{"compound": "hcp Ru", "system": "+2% biaxial strain in (0001), no Poisson relaxation", "method": "PBEsol", "average nearest-neighbor distance [angstrom]": 2.649, "minimum first-shell distance around Ru [angstrom]": 2.649, "first-shell Ru bond distance (max.) [angstrom]": 2.745}